r2SCAN meta-GGA gives Mo substitution for Si at the (011) TB of C54 TiSi2 (substituting for Si 1.1 Å from the boundary plane, one solute atom per 1.13 nm², with a the shortest axis and c the longest) (remark: not checked against measurements) a segregation energy from substitutional solution in the TiSi2 bulk (negative when the solute is bound) of -0.36 eV.
r2SCAN meta-GGA predicts that S substituting for Si at the coincidence interface of C54 TiSi2(001) with Ti-terminated TiN(111) (substituting on the most open Si site, one solute atom per 1.38 nm², matched at 7:19 surface cells, rotated by 4.2°, TiN strained by -3.1% and -3.6%, with a the shortest axis and c the longest) (remark: not checked against measurements; an idealized interface, with no sites tried inside the TiN; may not be fully relaxed; the host has moments that may be an artifact; the interface was relaxed in a higher electronic state) has a segregation energy from substitutional solution in the TiSi2 bulk (negative when the solute is bound) of -0.42 eV.
RPBE gives P substituting for Ti at the coincidence interface of C54 TiSi2(001) with Si-terminated 3C-SiC(111) (one solute atom per 0.59 nm², matched at 3:7 surface cells, rotated by 10.7°, SiC strained by 1.6% and 1%, with a the shortest axis and c the longest) (remark: not checked against measurements; an idealized interface, with no sites tried inside the SiC; the two sides sheared, so it depends on the coverage; the solute relaxes over 1 Å off that site) an E_seg at the most stable segregation site, relative to a substitutional site in bulk TiSi2 (negative if bound) of -2.54 eV.
DFT (PBEsol) gives titanium substituted for silicon at the coherent interface between C54-phase TiSi2(001) and oxygen-terminated alpha-quartz SiO2(0001) (one antisite atom per 0.59 nm², matched at 1:1 surface cells, rotated by 0.1°, SiO2 strained by -2.9% and -3.4%, with a the shortest axis and c the longest) (remark: not checked against measurements; an idealized interface, with no sites tried inside the SiO2; the antisite atom relaxes over 1 Å off that site) an E_seg at the most stable segregation site, relative to a substitutional site in bulk TiSi2 (negative if bound) of -2.46 eV.
r2SCAN+rVV10 gives Cl substituting for Ti at the coincidence interface of C54 TiSi2(001) with two sheets of graphene (substituting on the most open Ti site, one solute atom per 0.59 nm², matched at 1:4 surface cells, rotated by 0.1°, graphene strained by -2.8% and -3.4%, with a the shortest axis and c the longest) (remark: not checked against measurements; an idealized interface, with no sites tried inside the graphene; the solute relaxes over 1 Å off that site) a segregation energy from substitutional solution in the TiSi2 bulk (negative when the solute is bound) of -4.20 eV.
r2SCAN meta-GGA predicts that Ti substituting for Si at the coincidence interface of C54 TiSi2(001) with bcc Ta(110) (substituting for Si 0.9 Å from the interface plane, one antisite atom per 1.18 nm², matched at 6:15 surface cells, rotated by 10.7°, Ta strained by 1.6% and 0.2%, with a the shortest axis and c the longest) (remark: not checked against measurements; an idealized interface, with no sites tried inside the Ta) has a segregation energy from substitutional solution in the TiSi2 bulk (negative when the solute is bound) of -0.93 eV.
DFT (PBEsol) gives Cl substituting for Si at the metastable form of the coincidence interface of C54 TiSi2(001) with N-terminated wurtzite AlN(000-1) (one solute atom per 0.79 nm², matched at 4:9 surface cells, rotated by 0.1°, AlN strained by 2.5% and 1.9%, with a the shortest axis and c the longest) (remark: not checked against measurements; an idealized interface, with no sites tried inside the AlN; the clean interface may be only metastable; the solute relaxes over 1 Å off that site) an E_seg at the most stable segregation site, relative to a substitutional site in bulk TiSi2 (negative if bound) of -1.61 eV.
r2SCAN meta-GGA predicts that Cl substituting for Ti at the coincidence interface of C54 TiSi2(001) with Ru(0001) (one solute atom per 0.79 nm², matched at 1:3 surface cells, rotated by 29.9°, Ru strained by 2% and 1.4%, with a the shortest axis and c the longest) (remark: not checked against measurements; an idealized interface, with no sites tried inside the Ru) has an E_seg at the most stable segregation site, relative to a substitutional site in bulk TiSi2 (negative if bound) of -1.05 eV.
DFT (PBEsol) gives B substituting for Si at the coincidence interface of C54 TiSi2(001) with Ta-terminated WC-type TaN(0001) (one solute atom per 1.38 nm², matched at 7:19 surface cells, rotated by 4.2°, TaN strained by -1.2% and -1.8%, with a the shortest axis and c the longest) (remark: not checked against measurements; an idealized interface, with no sites tried inside the TaN) an E_seg at the most stable segregation site, relative to a substitutional site in bulk TiSi2 (negative if bound) of -1.12 eV.